According to DFT-HSE06, Sr replacing Hf next to Ta replacing Hf (Sr_Hf–Ta_Hf) in monoclinic hafnia (charge -2, spin 1/2, about C1 symmetry, nucleus: Hf with 7 O at 2.04 to 2.25 Å, 3.54 Å from the atom with the most spin) (remark: hardly checked against measurements for such a metal; the isotropic part lacks core polarization) has an isotropic hyperfine coupling constant of ¹⁷⁷Hf of 6.38 MHz and a dipolar ¹⁷⁷Hf hyperfine coupling constant T (A∥ = a_iso + 2T) of -0.25 MHz.